According to DFT-HSE06, Na$_{\mathrm{i}}$ in CuAu-I Ga$_{0.5}$Al$_{0.5}$As (ordered compound, μ$_i$ set to the pure elements) (remark: a lower state may be missing; not checked against measurements) has a formation energy with Fermi level in mid gap of 0.87 eV, a most stable charge with Fermi level in mid gap of 1 e and a formation energy with Fermi level at valence band top (charge +1) of -0.05 eV.

According to r²SCAN+rVV10, the reaction toluidine → C7H8N* + H* (by C-H scission, on the surface's metal atoms; toluidine = p-toluidine) on clean TiN(100) surface (cell footprint 1.16 nm²) has a C-H distance at the transition state (a bond that the reaction breaks) of 1.63 Å, a lower bound on the transition state's imaginary frequency of 827 cm-1 and a zero-point correction to the transition-state energy (relative to the separated reactants) of -0.16 eV.